DFT results

formula & case & theory & remark & result \\
\hline
(100) surface of HfF$_{4}$ with one extra HfF$_{4}$ unit & ligand transfer F* + TiCl4 → Cl* + TiFCl3, which hands Cl to the added Hf atom (originally bonded to 6 F), 1.52 nm² surface cell & r2SCAN+rVV10 & - & Bader charge of the reacting Hf atom at the transition state 2.82 e; Bader charge of the reacting F atom at the transition state -0.73 e; Bader charge of the reacting Ti atom at the transition state 2.16 e; Bader charge of the reacting Cl atom at the transition state -0.62 e \\
gas-phase reaction Zr(NMe2)3(OiPr) → Zr(NMe2)2(OiPr) + NMe2 & - & a collision-limit estimate on r2SCAN-D4//PBE0-D3(BJ) & not checked against measurements & log10 of an upper bound on the high-pressure rate constant in s⁻¹ (200 °C) -17.6; log10 of an upper bound on the high-pressure rate constant in s⁻¹ (300 °C) -11.1; log10 of an upper bound on the high-pressure rate constant in s⁻¹ (400 °C) -6.5 \\
pristine Ru(0001) & reaction Ru(tmm)(CO)3 → C7H5O3Ru* + H* (by C-H scission; Ru(tmm)(CO)3 = tricarbonyl(trimethylenemethane)ruthenium) at a full inhibitor layer of butylphosphonic acid (bound by BuPO3H2 → PC4H10O3* + ½ H2; 5.7 per nm²), 1.57 nm² supercell & rev-vdW-DF2//r2SCAN+rVV10 & not checked against measurements; a surface atom is drawn up, over an unknown barrier; from a constrained structure, not a true saddle; its electronic state is in doubt; the reference layer relaxed to a lower form & transition-state energy (relative to the separated reactants) 7.98 eV; activation barrier (from the adsorbed state) 8.31 eV; shift of the transition-state energy by the inhibitor (inhibited less uninhibited surface, each at its best site) 11.02 eV \\
pristine W(110) & MoF6 adsorbed on a full inhibitor layer of acetic acid (bound by AcOH → C2H3O2* + ½ H2; 7.4 per nm²), less one molecule per cell,, 1.48 nm² supercell & transition-state theory on r2SCAN+rVV10 & not checked against measurements; each molecule is taken to wait as the bound ion; the adsorbed precursor is ionized, so this holds only at about one per cell; with estimated vibrations & Arrhenius activation energy of molecular desorption (400 °C) 1.84 eV; log10 of the prefactor of molecular desorption in s⁻¹ (400 °C) 15.3; log10 of the rate constant of molecular desorption in s⁻¹ (250 °C) -2.5; log10 of the rate constant of molecular desorption in s⁻¹ (400 °C) 1.5; log10 of the rate constant of molecular desorption in s⁻¹ (550 °C) 4.0 \\
gas-phase insertion Si(CH3)3(N(CH3)2) + SiCl2 → CH3N(CH3)Si(CH3)2SiCl2CH3 & - & ωB97X-D3(BJ) & - & activation entropy at 298 K and 1 bar (from separated reactants, singlet path) -208.3 J/(mol K); zero-point contribution to the activation enthalpy (from separated reactants, singlet path) 7.8 kJ/mol \\
aqueous complexation equilibrium Cu(H$_{2}$O)$_{4}$⁺ + C$_{2}$H$_{8}$N$_{2}$ = Cu(C$_{2}$H$_{8}$N$_{2}$)(H$_{2}$O)⁺ + 3 H$_{2}$O & ligand, in any protonation state: ethylenediamine & ωB97M-V/SMD//B3LYP-D4 with 12 explicit outer waters plus a DLPNO-CCSD(T) correction found without them & the same calculation in ωB97M-V/SMD missed its lab check; the method's mean absolute error on like measurements is 2.3 log units; a structure keeps a stray imaginary mode & log10 of the binding constant at 25 °C 10.3 \\
gas-phase reaction Zr(nPr)(OMe)3 → Zr(OMe)3 + nPr & - & CCSD(T)//PBE0-D3(BJ) & not checked against measurements & bond dissociation enthalpy at 298 K 279.3 kJ/mol \\
the reaction SiHI* → SiH* + I* on Si-terminated CoSi2(111) & - & harmonic transition-state theory on rev-vdW-DF2 & this method missed its lab check on barriers & log10 of the forward rate constant in s⁻¹ (200 °C) 9.2; log10 of the forward rate constant in s⁻¹ (300 °C) 9.8; log10 of the forward rate constant in s⁻¹ (400 °C) 10.3; log10 of the backward rate constant in s⁻¹ (300 °C, per site at unit coverages) 7.0 \\